PET-MAD-S 1.6 (machine-learned potential) run on Cu4TiPbS4Se2 in Cm finished: bulk modulus B0 = 67 GPa
DFT-PBEsol run on Ca4AgPd3Zn2 in C2 finished: bulk modulus B0 = 65 GPa